{"formula": "CdAgPO4", "sg": "#82", "xc": "r²SCAN", "calculated lowest direct bandgap [eV]": 2.189}
{"formula": "Rb2SeBr4", "sg": "#139", "case": "(110) plane strained biaxially by +2%, remaining dimensions unchanged", "xc": "DD-RSH-CAM", "calculated lowest direct bandgap [eV]": 4.537}